[GGA-PBEsol] tetragonal Ge2 Ni2 Sr1(100) (I4/mmm, tetragonal), 4.1 Å thick film: DOS near EF (about ±0.2 eV) = 0.639 states/eV per atom
[GFN1-xTB (tight binding)] orthorhombic Ge1 Si9 (Imm2, orthorhombic), neutral V_Si defect (site 3 of 5), 30-atom supercell: computed highest occupied to lowest unoccupied eigenvalue gap = 0.000 eV
[GGA-PBE] trigonal Cl1 I2 Na3 (P-3m1, trigonal), neutral Na_i defect, 24-atom supercell, elemental reference states: formation energy = 1.90 eV
[MS2] t-HfO2(100), 5.3 Å thick film: electron affinity = 2.00 eV; vs experimental value: HfO2 (phase not stated): electron affinity 2.5 eV
[PBE+D3(BJ)] orthorhombic Br1 In2 P1 (Pmn21, orthorhombic), two-dimensional (2D) nanosheet, 1 ML: average distance from each atom to its closest neighbor = 2.666 Å, vertical distance between the top and bottom atoms = 9.525 Å, a-axis lattice constant = 3.847 Å, cell parameter along the b axis = 5.431 Å
[GGA-PBE] Ni2GeSi (Pmn21): DOS near EF (about ±0.2 eV) = 0.289 states/eV per atom
[GGA-PBE] Hf1 Se1 Te1, P_Se defect in a sheet, with 25% phosphorus and +2.4% equibiaxial strain in the sheet plane: vertical distance between the top and bottom atoms = 3.664 Å, mean dopant–neighbour distance over the 3 closest atoms = 2.559 Å, per-atom area change ΔA/A0 = 0.000 %
[GGA-PBE] trigonal C1 Hf1 N1 Nb1(11-20) (P3m1, trigonal), 9.3 Å thick film: computed band gap Eg = 0.00 eV
[SCAN] orthorhombic Ga1 Sc2 Te2 Zr4 (Amm2, orthorhombic) (remark: doubtful: it includes the strain energy of another functional's geometry): formation energy per atom = -0.76 eV atom⁻¹
[PET-OMAD-S (machine-learned potential)] alpha-ThSi2-type LaSi2, Ga_Si defect, 1-in-20 replacement: substitutional energy = -0.32 eV
[GGA-PBE] chalcopyrite MgSiN2 (I-42d), (110) surface, 9.8 Å film: VBM depth below vacuum = 5.30 eV
[GGA-PBEsol] trigonal Cl1 Cr2 N1 (P3m1, trigonal) (remark: doubtful): formation energy per atom = -0.44 eV atom⁻¹